Calculated properties

- monoclinic ZrO2, N_O–Ta_Zr, charge +1, spin 1/2, on the O site with 3 Zr at a mean 2.09 Å, about C1 symmetry, nucleus: Zr with 6 O at 2.06 to 2.25 Å and 1 N at 2.18 Å, 2.18 Å from the atom with the most spin: PBEsol on HSE06 geometries (remark: hardly checked against measurements for such a metal; this charge is never the stable one; the isotropic part lacks core polarization) anisotropic component (A∥ − A_iso)/2 of the ⁹¹Zr hyperfine tensor -1.22 MHz
- ordered Hf0.5Zr0.5O2 (Pc, #7), N_O–Sr_Hf, polar orthorhombic phase, Hf and Zr in alternate (001) planes, charge 0, spin 1/2, on the O site with 2 Hf and 1 Zr at a mean 2.11 Å, about C1 symmetry, nucleus: Zr with 6 O at 1.99 to 2.26 Å and 1 N at 2.19 Å, 2.19 Å from the atom with the most spin: r2SCAN on HSE06 geometries (remark: the isotropic part lacks core polarization; in a test radical the isotropic part was over 25% off the all-electron value) anisotropic component (A∥ − A_iso)/2 of the ⁹¹Zr hyperfine tensor 0.56 MHz